Computed values

## 2-atom Mo cluster adsorbed on Si(111) whose top Si atoms each carry one CH3, putative global minimum, unreacted with the surface
r2SCAN+rVV10 results
remark: this method missed its lab check; an atom lies within the surface; includes the cost of raising sunken adatoms to the surface; rests on an intact structure that is metastable against reacting with the surface
energy gain per atom on clustering of isolated adatoms (positive if clustering is favourable): -0.38 eV
dissociation energy for loss of one atom as an isolated adatom: -0.76 eV

## gas-phase dissociative ionization e⁻ + Co(CO)(NO)(NCMe) → Co(CO)(NO) + MeCN⁺ + 2 e⁻, NCMe: acetonitrile
PBE0-D3(BJ)//ωB97X-D3(BJ) results
remark: not checked against measurements
E_th (thermochemical, 0 K): 12.93 eV

## Ga1 P1, titanium interstitial (Ti_i)
DD-RSH-CAM results
remark: a lower state may be missing; less sure for a partly filled d or f shell; this method missed its lab check
(2+/+) level relative to the valence band maximum: 0.87 eV
(2+/+) level's depth below the conduction band minimum: 1.44 eV
(+/0) level relative to the valence band maximum: 2.17 eV
(+/0) level's depth below the conduction band minimum: 0.14 eV

## the reaction CHNH2* → CNH2* + H* on Al/Co-terminated CoAl(110)
rev-vdW-DF2 results
remark: not checked against measurements
reaction energy with each species adsorbed separately: -1.00 eV

## gas-phase dissociative attachment (e + IrH(CO) → CO + IrH⁻)
B2GP-PLYP-D3(BJ)//ωB97X-D3(BJ) results
remark: not checked against measurements; spin-contaminated
E_th (thermochemical, 0 K): 1.50 eV

## C (Fd-3m), recoiling C atom, bonded to 4 C, 184-atom cell at 0 K, kicked along [-0.04 -0.73 1], 35° from pointing at a bonded neighbour, on a line that passes 0.4 Å from the C atom 2.5 Å ahead, one trajectory after a recoil of 27.1 eV
r2SCAN molecular dynamics results
number of surviving C vacancies: 0.00
final N_int + N_off-site + N_antisite: 2
number of atoms that replaced another atom of the same element: 0.00
final distance of the primary recoil atom from its original lattice site: 0.8 angstrom

## Si at the (11-24)[1-100] symmetric tilt grain boundary of hcp Ru, 1 solute atom per 0.65 nm²
RPBE results
remark: only its sign in r2SCAN was checked against measurements
effect of solute on work of separation, per solute atom, Rice-Wang (positive = cohesion-enhancing, negative = embrittling), ground-state solute site on either fracture surface: -0.70 eV

## a-InGaZnO (In:Ga:Zn = 10:1:1), O atom (bonded to 4 In; 2.70 Å from the defect) at interstitial H (charge -1; as a hydroxyl; nearest metals In at 2.4 Å, In at 2.5 Å, In at 2.5 Å, In at 2.6 Å and In at 3.1 Å)
HSE06 on r2SCAN geometries results
remark: such values missed their lab check; a learned potential made the glass; it may ionize in a larger cell; metals trap two of the electrons, and in HSE06 such forms are almost never as stable as charge +1; includes a lasting rearrangement of the glass
¹⁷O NMR quadrupolar coupling parameter C_Q: 2.12 MHz

## TiN(111), with a full layer of O in the places of the next N, and H on one O in three, HfI4 adsorbed, 0.93 nm² cell
rev-vdW-DF2//r2SCAN+rVV10 results
remark: not checked against measurements
molecular ΔE_ads (negative for binding): -1.23 eV

## amorphous InGaZnO4 quenched at 270 K/ps, O atom (bonded to 1 In, 2 Ga and 1 Zn; 2.82 Å from the defect) at interstitial H (charge -1; as H on metal; nearest metals Ga at 1.6 Å, Zn at 2.5 Å, Zn at 2.8 Å, Ga at 3.1 Å and Ga at 3.2 Å)
LAK on r2SCAN geometries results
remark: such values missed their lab check; a learned potential made the glass; usually not the lowest form at this charge
¹⁷O NMR quadrupolar coupling parameter C_Q: -1.72 MHz

## a-InGaZnO (In:Ga:Zn = 4:1:1), In atom (bonded to 6 O at 2.13 to 2.26 Å), sample 1, generated by quenching, no defect introduced
HSE06 on r2SCAN geometries results
remark: such values missed their lab check, which had only other elements; a learned potential made the glass
¹¹⁵In quadrupole coupling C_Q (eQV_zz/h): -172 MHz

## amorphous In-Ga-Zn oxide (In:Ga:Zn = 4:2:3), In atom (with a share of the trapped electrons; neighbours O at 2.15, 2.29 and 2.39 Å; nearest metal Zn at 2.67 Å; 1.36 Å from the defect) at an O vacancy (charge 0; the missing O was bonded to 1 In, 1 Ga and 1 Zn; nearest metals In at 1.4 Å, Zn at 1.9 Å, Zn at 2.7 Å, Ga at 3.1 Å and In at 3.4 Å)
DFT-r2SCAN results
remark: a learned potential made the glass
increase in s-electron count within the atomic sphere relative to the same atom without the defect: 0.26

## the aqueous cleavage of the Si-O bond of SiF2-O in the ring SiF2O(SiH2O) (a cluster model of strained SiO2) by HF, 3 further explicit waters, etchant at 1 mol/L, a second alternative to the lowest path found, associative path
r2SCAN-D4/SMD//B3LYP-D4 results
remark: this method missed its lab check; rough, as a constrained structure stands in for a saddle
overall free-energy barrier ΔG‡ (25 °C, largest climb from the reactants or any earlier minimum): 39.3 kJ mol⁻¹

## gas-phase silylation Cu(iPr-amd) + SiH4 → Cu(SiH3) + HiPr-amd, HiPr-amd: N,N'-diisopropylacetamidine, iPr-amd: N,N'-diisopropylacetamidinate
ωB97M-V//ωB97X-D3(BJ) results
remark: not checked against measurements
singlet TS enthalpy relative to isolated reactants (T = 298 K): -1.4 kJ mol⁻¹

## surface decomposition of SiClN(CH3)2* to SiN(CH3)2* + Cl* on the Si termination of Mo5Si3(110)
harmonic transition-state theory on optB88-vdW//rev-vdW-DF2 results
remark: the same calculation in rev-vdW-DF2 missed its lab check on barriers
log10 of the rate constant of the forward reaction in s⁻¹ at 200 °C: 7.1
log10 of the rate constant of the forward reaction in s⁻¹ at 300 °C: 8.1
log10 of the rate constant of the forward reaction in s⁻¹ at 400 °C: 8.8
log10 of the reverse rate coefficient in s⁻¹ per surface site at 300 °C, for unit coverages of the reacting species: 4.0

## otherwise H-passivated Si(110) surface, reaction Si2H6(g) → SiH3* + SiH3* (dissociative adsorption) at two bonded surface atoms (bare Ge and bare Ge), 1.25 nm² slab cell
r2SCAN+rVV10 results
remark: this method missed its lab check on barriers
energy barrier measured from the adsorbed state: 0.75 eV
E_TS − E(separated reactants): 0.34 eV
energy barrier of the reverse step: 2.42 eV
energetic span δE, max(E_j − E_i) with state j after state i: 0.75 eV

## H-terminated 4H-SiC(0001), neutral Ga atom on Si's site, periodic cell with a 0.98 nm² cross section
r2SCAN+rVV10 results
remark: a state is metallic, and so sensitive to the k-mesh
change in the cell's outward dipole (with Ga in the third atomic layer, from the slab with Ga in the fifth atomic layer): -0.04 e Å

## polar orthorhombic (Pca21) ZrO2 with Ge on 6.25% of the cation sites, epitaxially strained to the (111) plane of the polar phase at +2% biaxial strain, in its own lowest-energy orientation, single Zr30Ge2O64 SQS
DFT-r2SCAN results
remark: not checked against measurements; the polar phase is strongly distorted; the best-oriented polar phase is strongly distorted
relative energy (polar Pca2_1 film = 0): 0.0 meV per formula unit

## surface decomposition of CH3NCH2* to CH3NCH* + H* on the Si termination of NbSi2(10-12)
RPBE//rev-vdW-DF2 results
remark: not checked against measurements
reaction energy with each species adsorbed separately: -0.01 eV

## tin–xenon neutral-atom pair in isolation, lowest electronic state found, head-on collision, vs. center-of-mass energy
scalar-relativistic r2SCAN results
remark: not checked against measurements
minimum approach distance at an energy of 1 eV: 2.525 angstrom
minimum approach distance at an energy of 3 eV: 2.271 angstrom
minimum approach distance at an energy of 10 eV: 1.948 angstrom
minimum approach distance at an energy of 30 eV: 1.633 angstrom
minimum approach distance at an energy of 100 eV: 1.288 angstrom
minimum approach distance at an energy of 300 eV: 1.013 angstrom

## amorphous TiO2 surface bearing 4.1 OH groups per nm², H2 adsorbed on a full inhibitor layer of ethanol (bound by EtOH + OH* → C2H5O* + H2O; 4.1 per nm²), lateral cell area: 1.46 nm²
rev-vdW-DF2//r2SCAN+rVV10 results
remark: r2SCAN+rVV10 missed its lab check on layers' densities and losses; one patch of a glass that a learned potential made
molecular ΔE_ads (negative for binding): -0.08 eV

## (Mg, Si) co-doped layered hexagonal AlN with 25% Mg and 25% Si on the cation sites, layers held flat, zero pressure, one Al24Mg12Si12N48 SQS
DFT-r2SCAN results
remark: not checked against measurements
cell parameter a: 3.309 angstrom
c-axis lattice constant: 4.166 angstrom

## N1 Ta2 (P-31m), interstitial lithium (Li_i) diffusion
RPBE on r2SCAN geometries results
remark: not checked against measurements
migration energy in the (001) plane: 1.56 eV
activation energy for migration in three dimensions: 1.65 eV
highest saddle-point energy along the Li diffusion path relative to bulk Li: 5.65 eV

## Rh, magnesium–vacancy defect pair (Mg_Rh–Vac_Rh), in the lowest-energy configuration along its migration path
RPBE results
remark: the same calculation in PBEsol missed its lab check
relaxation volume: -2.2 Å3

## InAl7N8 (Cm), Y on In's site, an ordered alloy
DFT-r2SCAN results
Bader charge of the Y atom in charge state 0: 1.95 e

## bare Cu(111), H2 adsorbed on a full inhibitor layer of HCOOH (bound by HCOOH → CHO2* + ½ H2; 6.7 per nm²), 1.48 nm² cell
RPBE//r2SCAN+rVV10 results
remark: r2SCAN+rVV10 missed its lab check on layers' densities and losses
molecular ΔE_ads (negative for binding): 0.02 eV

## clean (110) surface of molybdenum, reaction MoO2Cl2 → MoOCl2* + O* at a full inhibitor layer of hexanethiol (bound by HexSH → C6H13* + S* + ½ H2; 2.6 per nm²), 1.54 nm² surface unit cell, gas-phase pressure of 10 Pa
transition-state theory on r2SCAN+rVV10 results
remark: not checked against measurements; from a constrained structure, not a true saddle; other bonds change too; the inhibitors move aside, over an unknown barrier; with estimated vibrations
log10 of the reverse rate constant in s⁻¹ at 400 °C: 12.4
base-10 logarithm of the per-site forward rate in s⁻¹ at 400 °C, assuming no reverse reaction: 4.2

## gaseous Ru(EtCp)Et(CO), name: carbonyl(ethyl)(ethylcyclopentadienyl)ruthenium
ωB97M-V//ωB97X-D3(BJ) results
Ru 4d weight in the excess-electron MO of the rearranged anion: 59 %
C 2p weight in the excess-electron MO of the rearranged anion: 31 %
root-mean-square radius of the orbital occupied by the excess electron in the rearranged anion: 1.8 angstrom

## Ga1 N1, oxygen interstitial (O_i), spin state with total moment 1 μB for defect charge -1 and 0 μB for defect charge -2, metastable form of the defect at charge -1
DFT-HSE06 results
remark: one charge is never the lowest (negative U)
configuration-coordinate difference ΔQ between the q = -1 and q = -2 equilibrium geometries: 2.65 amu^½ Å
largest atomic displacement between the -1 and -2 charge states: 0.22 angstrom

## interstitial F in amorphous In-Zn oxide (In:Zn = 1:2), at a site where it rests at charge -1 as a fluoride ion, with F bonded to Zn at 2.00 Å, Zn at 2.35 Å, Zn at 2.36 Å, Fermi level at the conduction band minimum, against ½F2
DFT-r2SCAN results
remark: a learned potential made the glass; not checked against measurements; one site in one model
formation energy in charge state -1: -3.20 eV

## Al2 O3, O PKA, corundum, CN = 4 (Al), 190 atoms, 0 K, one run with E_PKA = 39.1 eV, direction [-0.23 1 -0.77 0.51], 55° off a PKA-to-ligand vector, impact parameter b = 0.7 Å to O 2.6 Å ahead
HSE06 on r2SCAN geometries results
remark: not checked against measurements
total formation energy of the relaxed residual defects: 11.26 eV

## amorphous indium zinc oxide with an atomic In:Zn ratio of 1:1, In atom (bonded to 6 O at 2.14 to 2.32 Å), sample 4, generated by quenching, no defect introduced
r2SCAN with semicore states results
remark: such values missed their lab check, which had only other elements; a learned potential made the glass
¹¹⁵In quadrupole coupling C_Q (eQV_zz/h): -107 MHz